Calculated properties

An arsenic–phosphorus defect pair (As_{Si}–P_{Si}) in low quartz (silicon dioxide) (charge -1, spin 1/2, about C1 symmetry, nucleus: As with 3 O at 1.82 to 2.07 Å, part of the defect and with the most spin) was studied in PBEsol on HSE06 geometries (remark: this charge is never the stable one; the isotropic part lacks core polarization; in a test radical the isotropic part was over 25% off the all-electron value), where its Fermi contact hyperfine constant of ⁷⁵As equals -114 MHz and its ⁷⁵As anisotropic hyperfine constant b (A∥ = a + 2b) equals 279 MHz.
Within PBEsol on HSE06 geometries, O on As's site next to a vacancy of Ga in zinc-blende GaAs in F-43m (charge -1, spin 1/2, about Cs symmetry, nucleus: As with 3 Ga at 2.43 to 2.47 Å, with the most spin, mean of 2 alike) (remark: the isotropic part lacks core polarization; in a test radical the isotropic part was over 25% off the all-electron value) is found to have a Fermi contact hyperfine constant of ⁷⁵As of 284 MHz and a ⁷⁵As anisotropic hyperfine constant b (A∥ = a + 2b) of 61.8 MHz.